DFT results

r²SCAN+rVV10 predicts that the band of the Si-O stretch of O bonded to Hf and Si (mixed with the Hf-O stretch of O bonded to Hf and Si; one mode per cell) at the reacting site before the step O-HfI3* + H2O → O-HfI2(OH)* + HI (earlier: HfI4 binds at O-H and loses I as HI) on Q³ α-cristobalite SiO₂(101) surface (4.9 SiOH nm⁻²) (computational cell 1.6 nm² in area) (remark: such values missed their lab check in r2SCAN+rVV10) has a harm. freq. of 1018 cm-1 and a ν̃_harm with H replaced by ²H of 1019 cm-1.